DFT results

Crystal & Space group & Case & Theory & m$_e$* [m₀] \\
\hline
tetragonal ordered Ga$_{0.25}$Al$_{0.75}$N & P-4m2, #115 & - & r2SCAN meta-GGA & 0.38 \\
rhombohedral CdZn$_2$In$_2$O$_6$ & R3m, #160 & -0.8% (11-20) biaxial strain & DFT (PBE) & 0.13 \\